crystal	space group	functional	result
K$_{5}$AgP$_{2}$	P6$_{3}$/mmc	r2SCAN+rVV10	VB1–VB2 splitting 0.00 eV
RbAg$_{2}$SbS$_{4}$	I$\bar{4}$2m	r2SCAN+rVV10 shifted to the HSE06 gap	calculated optical absorption onset relative to E$_{g}$ 1.10 eV; energy at which direct absorption first reaches 10 per micrometre 2.69 eV; linear absorption coefficient (direct transitions, 589 nm) 0.00 per μm; ideal solar conversion efficiency of a 0.5 micron thick PV cell without phonon-assisted absorption 6.2 %